{"compound": "substrate-free GeO2 film (tetragonal rutile, P42/mnm) with (110) orientation and 4 layers of cations", "system": "2×1 slab, coverage of 4 HF per 36 Å² on each face", "method": "r2SCAN+rVV10", "remark": "not checked against measurements", "mean Bader charge of OH bound to 2 cations (at the surface) [e]": -0.59}